Calculated properties

- rhombohedral IrBaF₆ in #166: SevenNet-0 (machine-learned potential) formation energy -2.43 eV per atom
- orthorhombic TiSi₂C₃ in #44: SevenNet-0 (machine-learned potential) formation energy -0.27 eV per atom